First-principles data

We ran HISS on tetragonal ScPd7Ga2(100) surface (I4/mmm, no. 139) (d_slab = 8.0 Å) and found that its D(E) averaged from about 0.2 eV below to about 0.2 eV above EF is 0.239 states/eV per atom.
We ran HSE06+D3(BJ) on a neutral vacant selenium site (site 1 of 3) in monoclinic Hf4ZrSe10 (C2/m, no. 12) (periodic cell with 45 atoms) and found that its computed widest gap in the density of states around EF is 1.368 eV and its computed energy gap between occupied and unoccupied states is 0.000 eV.